r2SCAN meta-GGA run on amorphous In-Zn oxide (In:Zn = 1:1), O atom (bonded to 4 In; 2.38 Å from the defect) at an O vacancy holding one H (charge +1; as H on metal; the missing O was bonded to 4 In; nearest metals In at 2.1 Å, In at 2.2 Å, In at 2.2 Å, In at 2.4 Å and Zn at 3.5 Å) (remark: not checked against measurements; a learned potential made the glass; without the cell's charged background, about 0.2 eV higher per unit of positive charge; with the core hole its sign may differ) finished: ΔE_B(O 1s, initial state) with respect to the pristine-film O average = 0.39 eV, initial-state ΔBE(O 1s) vs. the same atom without the defect = 0.23 eV
r²SCAN ΔSCF run on monoclinic HfO2 [P21/c], C on O's site next to Zr on Hf's site, charge -2, on the O site with 4 Hf at 2.14 to 2.25 Å, atom: Hf with 6 O at 2.08 to 2.31 Å and 1 C at 2.10 Å, 2.1 Å from the defect (remark: such values missed their lab check, which had only other elements; the frozen core may make Hf's shifts 10 to 20% too large) finished: change in hafnium 4f binding energy from its perfect-crystal value = -1.43 eV, Hf 4f BE shift due to initial-state effects, relative to the perfect lattice = -1.09 eV, ΔE_B(Hf 4f) due to final-state effects (vs. the pristine host) = -0.34 eV
ωB97M-V/SMD//B3LYP-D4 run on transformation of HF plus Si(OH)(GeH3)(SiH3)2 into SiF(OH)(SiH3)2 plus GeH4 under aqueous conditions, undissociated solutes at 1 mol L⁻¹ in pure water, no explicit solvent molecules (remark: checked against only a few measurements; the continuum hydrates HF too weakly) finished: reaction free energy at 25 °C = -116.8 kJ mol⁻¹, electronic energy of reaction = -108.2 kJ mol⁻¹
HSE06 on r²SCAN geometries run on In-Ga-O in the amorphous phase (In:Ga at. ratio 3:1), In atom (bonded to 6 O; 3.68 Å from the defect) at an O vacancy holding one H (charge +1; as H on metal; the missing O was bonded to 3 In; nearest metals In at 2.0 Å, In at 2.1 Å, In at 2.2 Å, In at 3.7 Å and In at 3.7 Å) (remark: such values missed their lab check, which had only other elements; a learned potential made the glass) finished: ¹¹⁵In quadrupole coupling C_Q (eQV_zz/h) = -259 MHz
optB88-vdW//rev-vdW-DF2 run on (CH3)3CNH2/Ru(0001) adsorption system (remark: the same calculation in rev-vdW-DF2 missed its lab check) finished: binding energy to the surface (negative if bound) = -1.48 eV, formation energy referenced to gas-phase CH4, NH3 and H2 = 1.12 eV
HSE06 ΔSCF on r²SCAN+rVV10 geometries run on amorphous Al2O3 with 7.2 OH per nm², O atom (bonded to H and C, and to Al of the surface) of intact adsorbed MeOH, coverage 0.90 per nm² (remark: not checked against measurements; one small patch, and a learned potential made the glass; the surface is metastable, as it has a lower form) finished: ΔBE(O 1s) vs. O bonded to H and C in MeOH(g) = 0.82 eV
transition-state theory on rev-vdW-DF2//r²SCAN+rVV10 (no better than guessing on published processes) run on clean Ru(0001) surface versus an a-SiO2 surface with 4.1 OH groups per nm², initial uptake of tricarbonyl(trimethylenemethane)ruthenium after the inhibitor pentanenitrile (100 Pa; a layer with a one-molecule gap in each cell wherever it stays), precursor pressure at the surface 10 Pa (remark: this method missed its lab check on sticking probabilities; first steps on ideal surfaces, not a film's selectivity; one patch of a glass that a learned potential made; the limits are for a further step that takes 1 s or no time; the reference surface relaxed to a lower form; the slab has a lower form; this approach missed its lab check on selectivity; uptake on Ru(0001) may be too high) finished: lower limit of log10 r_uptake(Ru(0001)) − log10 r_uptake(SiO2) at 250 °C = 7.9, lower limit of log10 r_uptake(Ru(0001)) − log10 r_uptake(SiO2) at 350 °C = 7.5, upper limit of the common logarithm of the uptake rate on Ru(0001) divided by that on SiO2, 250 °C = 10.3, upper limit of the common logarithm of the uptake rate on Ru(0001) divided by that on SiO2, 350 °C = 11.6
RPBE//rev-vdW-DF2 run on CH2OH/Cu(111) adsorption system (remark: the same calculation in rev-vdW-DF2 missed its lab check) finished: formation energy referenced to gas-phase CH4, H2O and H2 = 2.64 eV
r2SCAN meta-GGA run on interstitially incorporated Ga in amorphous Si3N4, charge q = +1, E_F − E_VBM = E_g/2, mean of the per-cell minimum-energy sites (remark: not checked against measurements; a learned potential made the glass; the guest binds to a flaw of the glass in some cells; the glass settled further in some cells) finished: dissolution energy relative to bulk Ga = 1.07 eV, solution energy relative to an isolated Ga atom = -1.77 eV
r²SCAN+rVV10 run on S-substitutional H in freestanding ML 2H-WS2 (remark: not checked against measurements) finished: E_f (q = 0) relative to H2 gas and α-S = 2.92 eV
rev-vdW-DF2 run on the reaction CO2* → CO* + O* on Si-terminated TaSi2(10-12) (remark: this method missed its lab check; the surface itself rearranges) finished: transition-state energy relative to the adsorbed reactant = 0.50 eV
DD-PBE0 on HSE06 geometries run on hafnon (HfSiO4), O vacancy next to interstitial H, charge -2, spin 1/2, about C1 symmetry, nucleus: H with 2 Hf at 1.86 to 2.02 Å, 1 Si at 2.01 Å and 1 O at 2.11 Å, part of the defect, 1.86 Å from the atom with the most spin finished: ¹H Fermi contact coupling = -11.2 MHz, axial component b of the ¹H hyperfine tensor (with A∥ = a + 2b) = -5.98 MHz, atomic spin population (Voronoi partitioning) = 0.123 electrons